Simulation summary

formula & space group & system & theory & remark & result \\
\hline
hafnium(IV) oxide (HfO$_2$) & Pca2$_1$ & O interstitial, total magnetic moment 1 μB for q = -1 and 0 μB for q = -2 & HSE06 & one charge is never the lowest (negative U) & mass-weighted atomic displacement between the relaxed -1 and -2 charge states 3.70 amu^½ Å; maximum displacement of any atom between the q = -1 and q = -2 geometries 0.29 angstrom \\
gallium mononitride (GaN) & - & missing N atom neighboring a Fe substitutional on Ga, net spin moment: 5 μB for charge +3, 4 μB for charge +2, metastable defect configuration for charge +2 & HSE06 & - & mass-weighted atomic displacement between the relaxed +3 and +2 charge states 4.79 amu^½ Å; maximum displacement of any atom between the q = +3 and q = +2 geometries 0.55 angstrom \\
hexagonal La2O3 & P-3m1 & Cr on La's site, net spin 3 μB at charge 0 and 4 μB at charge -1 & HSE06 & - & mass-weighted atomic displacement between the relaxed 0 and -1 charge states 9.53 amu^½ Å; maximum displacement of any atom between the q = 0 and q = -1 geometries 0.92 angstrom \\
alpha-quartz silicon(IV) oxide & - & Zr substitutional on Si neighboring an Al substitutional on Si, total magnetic moment 1 μB for q = 0 and 0 μB for q = -1 & HSE06 & the pair isn't bound at some charges & mass-weighted atomic displacement between the relaxed 0 and -1 charge states 3.21 amu^½ Å; maximum displacement of any atom between the q = 0 and q = -1 geometries 0.36 angstrom \\
wurtzite AlN & P63mc & Ga on Al's site next to a vacancy of Al, net spin 3 μB at charge 0 and 2 μB at charge -1 & DD-r²SCAN & - & mass-weighted atomic displacement between the relaxed 0 and -1 charge states 1.20 amu^½ Å; maximum displacement of any atom between the q = 0 and q = -1 geometries 0.11 angstrom \\
rhombohedral LaAlO3 & R-3c & Mg on Al's site, net spin 1 μB at charge 0 and 0 μB at charge -1 & DD-r²SCAN & - & mass-weighted atomic displacement between the relaxed 0 and -1 charge states 2.66 amu^½ Å; maximum displacement of any atom between the q = 0 and q = -1 geometries 0.18 angstrom \\
elemental silicon (Si) & - & O interstitial defect neighboring a substitutional In atom, total magnetic moment 0 μB for q = +1 and 1 μB for q = 0 & HISS & - & mass-weighted atomic displacement between the relaxed +1 and 0 charge states 3.24 amu^½ Å; maximum displacement of any atom between the q = +1 and q = 0 geometries 0.27 angstrom \\
rutile germanium(IV) oxide & P4$_2$/mnm & Pt substitutional on Ge, total magnetic moment 1 μB for q = +1 and 0 μB for q = 0 & HISS & - & mass-weighted atomic displacement between the relaxed +1 and 0 charge states 0.88 amu^½ Å; maximum displacement of any atom between the q = +1 and q = 0 geometries 0.06 angstrom \\
4H-carborundum & - & Si-on-C antisite neighboring a Mg substitutional on Si, kk configuration on the C and Si sublattices, M = 1 μ_B (q = +1) and 0 μ_B (q = 0), metastable structure at q = +1 & HSE06 & one charge is never the lowest (negative U) & mass-weighted atomic displacement between the relaxed +1 and 0 charge states 2.82 amu^½ Å; maximum displacement of any atom between the q = +1 and q = 0 geometries 0.38 angstrom \\
InGaZnO4 & P2/m & N on O's site next to Zn on Ga's site, with its cations ordered, on the O site with 2 Ga + 2 Zn neighbours at a mean 1.99 Å, net spin 2 μB at charge 0 and 1 μB at charge -1, in a metastable form at charge -1 & HISS & one charge is never the lowest (negative U); the pair isn't bound at some charges & mass-weighted atomic displacement between the relaxed 0 and -1 charge states 2.50 amu^½ Å; maximum displacement of any atom between the q = 0 and q = -1 geometries 0.15 angstrom \\
rutile tin(IV) oxide & - & Mn substitutional on Sn, total magnetic moment 3 μB for q = 0 and 4 μB for q = -1 & DD-r²SCAN & - & mass-weighted atomic displacement between the relaxed 0 and -1 charge states 1.77 amu^½ Å; maximum displacement of any atom between the q = 0 and q = -1 geometries 0.18 angstrom \\
α-calcium difluoride & - & H interstitial defect, total magnetic moment 1 μB for q = 0 and 0 μB for q = -1 & DD-r²SCAN & one charge is never the lowest (negative U) & mass-weighted atomic displacement between the relaxed 0 and -1 charge states 2.77 amu^½ Å; maximum displacement of any atom between the q = 0 and q = -1 geometries 0.14 angstrom \\
c-diindium trioxide & - & missing In atom neighboring a Mg substitutional on In, 6-fold O-coordinated In site (mean distance 2.18 Å) and 6-fold O-coordinated In site (mean distance 2.19 Å), total magnetic moment 2 μB for q = 0 and 1 μB for q = -1 & DD-r²SCAN & - & mass-weighted atomic displacement between the relaxed 0 and -1 charge states 4.57 amu^½ Å; maximum displacement of any atom between the q = 0 and q = -1 geometries 0.62 angstrom \\
interstitial H near Si$_3$N$_4$-covered polar faces of Al$_{0.25}$Ga$_{0.75}$N & - & 2.0 Å into the amorphous Si3N4 from interface 2, the N face, (000-1), of Al0.25Ga0.75N against Si3N4, bonded to 1 N at charge +1, bonded to 1 N at charge -1 & HSE06 & one site in one model; a metastable level; includes a wider rearrangement of the stack; the defect moves or rebonds away from this site; the H stays a proton, with its electrons on the stack's own atoms; not converged with the cell's size; this method missed its lab check; includes rebonding & ΔQ between the relaxed geometries of charge states 0 and -1 12.1 amu^½ Å \\
β-gallium sesquioxide & - & missing O atom neighboring a Ca substitutional on Ga, with the Ga site 6-coordinated by O (⟨d⟩ = 2.00 Å) and the O site 3-coordinated by Ga (⟨d⟩ = 1.87 Å), net spin moment 1 μ_B at q = 0, 0 μ_B at q = -1, q = 0 metastable & r2SCAN & one charge is never the lowest (negative U) & mass-weighted atomic displacement between the relaxed 0 and -1 charge states 3.58 amu^½ Å; maximum displacement of any atom between the q = 0 and q = -1 geometries 0.27 angstrom \\
substitutional Ga on an Hf site near the amorphous HfO$_2$/amorphous In$_3$GaZn$_2$O$_8$ interface & - & layer: amorphous In$_3$GaZn$_2$O$_8$, distance from interface 1: 0.1 Å, bonded atoms: 6 O & HSE06 & one site in one model; the glass itself may hold the carrier; involves a charge at which the stack's own anions bond to each other; this method missed its lab check; includes rebonding & ΔQ between the relaxed geometries of charge states +1 and -1 12.2 amu^½ Å \\
tetragonal SrTiO3 & I4/mcm & Mn on Ti's site, net spin 3 μB at charge 0 and 4 μB at charge -1 & HISS & depends on the cell's size; may include a distortion of the host itself & mass-weighted atomic displacement between the relaxed 0 and -1 charge states 2.65 amu^½ Å; maximum displacement of any atom between the q = 0 and q = -1 geometries 0.24 angstrom \\
interstitial hydrogen near the interface between SiO$_2$ and Si(001) & - & depth of 2.7 Å in amorphous SiO$_2$ from interface 1, 1 O neighbor(s) in charge state +1, 1 Si neighbor(s) in charge state -1 & HSE06 & one site in one model; one charge is only metastable; its depth differs with its charge; this method missed its lab check; includes rebonding & ΔQ between the relaxed geometries of charge states +1 and 0 5.2 amu^½ Å \\
ordered Hf$_{0.5}$Zr$_{0.5}$O$_2$ & Pc & C substitutional on O, O site, 2 Hf + 2 Zr neighbours at a mean 2.19 Å, net moment 0 μB at charge +2 and 1 μB at charge +1, metastable form at charge +2 & HISS & one charge is never the lowest (negative U) & mass-weighted atomic displacement between the relaxed +2 and +1 charge states 3.17 amu^½ Å; maximum displacement of any atom between the q = +2 and q = +1 geometries 0.28 angstrom \\
magnesium monoxide (MgO) & - & Fe substitutional on Mg, total magnetic moment 5 μB for q = +1 and 4 μB for q = 0 & DD-r²SCAN & - & mass-weighted atomic displacement between the relaxed +1 and 0 charge states 1.15 amu^½ Å; maximum displacement of any atom between the q = +1 and q = 0 geometries 0.12 angstrom \\
monoclinic ZrO2 & P21/c & Ir on Zr's site, net spin 2 μB at charge +1 and 1 μB at charge 0 & r2SCAN & the spin is unsure & mass-weighted atomic displacement between the relaxed +1 and 0 charge states 1.69 amu^½ Å; maximum displacement of any atom between the q = +1 and q = 0 geometries 0.12 angstrom \\
zinc telluride (ZnTe) & - & missing Te atom, total magnetic moment 0 μB for q = +2 and 1 μB for q = +1 & r2SCAN & one charge is never the lowest (negative U) & mass-weighted atomic displacement between the relaxed +2 and +1 charge states 8.93 amu^½ Å; maximum displacement of any atom between the q = +2 and q = +1 geometries 0.98 angstrom \\
wurtzite beryllium monoxide & P6$_3$mc & missing Be atom, total magnetic moment 1 μB for q = -1 and 0 μB for q = -2 & r2SCAN & - & mass-weighted atomic displacement between the relaxed -1 and -2 charge states 0.51 amu^½ Å; maximum displacement of any atom between the q = -1 and q = -2 geometries 0.04 angstrom \\
beta-trisilicon tetranitride & - & Hf substitutional on Si neighboring a C substitutional on Si, total magnetic moment 1 μB for q = -1 and 0 μB for q = -2 & HSE06 & it has rearranged away from the named sites & mass-weighted atomic displacement between the relaxed -1 and -2 charge states 6.08 amu^½ Å; maximum displacement of any atom between the q = -1 and q = -2 geometries 1.16 angstrom \\
near-interface P_In in an Al$_2$O$_3$/InP(001) stack with an In-terminated InP surface & - & 0.4 Å into the InP from interface 1, the upper cation-terminated (001) face of InP against Al$_2$O$_3$, site bonded to 3 O + 2 P & HSE06 & one site in one model; includes a wider rearrangement of the stack; a charge may be bound only by the small cell; this method missed its lab check; includes rebonding & ΔQ between the relaxed geometries of charge states +2 and 0 23.1 amu^½ Å \\
disilicon dinitride oxide (Si$_2$N$_2$O) & Cmc2$_1$ & Cr substitutional on Si, total magnetic moment 3 μB for q = -3 and 4 μB for q = -4 & HISS & one charge is never the lowest (negative U); the same atoms are lower as another defect; the spin is unsure; an unsure charge correction & mass-weighted atomic displacement between the relaxed -3 and -4 charge states 1.58 amu^½ Å; maximum displacement of any atom between the q = -3 and q = -4 geometries 0.13 angstrom \\
Zn on Si's site near the interface of amorphous SiO2 on amorphous InGaZnO4 (model 2) & - & 1.9 Å into the amorphous SiO2 from interface 2, at a site bonded to 4 O & HSE06 & one site in one model; includes a wider rearrangement of the stack; involves a charge at which the stack's own anions bond to each other; not converged with the cell's size; this method missed its lab check; includes rebonding & ΔQ between the relaxed geometries of charge states 0 and -2 22.4 amu^½ Å \\
zinc-blende GaAs & F-43m & Nb on Ga's site, net spin 1 μB at charge +1 and 2 μB at charge 0 & HSE06 & - & mass-weighted atomic displacement between the relaxed +1 and 0 charge states 1.36 amu^½ Å; maximum displacement of any atom between the q = +1 and q = 0 geometries 0.05 angstrom \\
interstitial O near the interface of Si4O5N2 on Si(001) & - & 0.1 Å into the amorphous Si4O5N2 from interface 1, bonded to 2 Si at charge 0, bonded to 2 Si at charge -2 & HSE06 & one site in one model; one charge is only metastable; its rebonding leaves an atom further out short of a bond; this method missed its lab check; includes rebonding & ΔQ between the relaxed geometries of charge states 0 and -2 13.8 amu^½ Å \\
rutile titanium(IV) oxide & - & Os substitutional on Ti, total magnetic moment 2 μB for q = 0 and 1 μB for q = -1 & HISS & depends on the cell's size & mass-weighted atomic displacement between the relaxed 0 and -1 charge states 1.25 amu^½ Å; maximum displacement of any atom between the q = 0 and q = -1 geometries 0.08 angstrom \\
Ga_As defect near the Al$_2$O$_3$/In$_{0.5}$Ga$_{0.5}$As(001) interface with cation termination & - & 2.6 Å into the In$_{0.5}$Ga$_{0.5}$As from interface 1, the upper cation-terminated (001) face of In$_{0.5}$Ga$_{0.5}$As against Al$_2$O$_3$, site bonded to 2 Ga + 2 In & HSE06 & one site in one model; includes a wider rearrangement of the stack; not converged with the cell's size; its depth differs with its charge; this method missed its lab check; includes rebonding & ΔQ between the relaxed geometries of charge states +2 and 0 30.7 amu^½ Å \\
alpha-Al2O3 & R-3c & Au on Al's site, net spin 0 μB at charge +2 and 1 μB at charge +1 & HISS & - & mass-weighted atomic displacement between the relaxed +2 and +1 charge states 1.58 amu^½ Å; maximum displacement of any atom between the q = +2 and q = +1 geometries 0.17 angstrom \\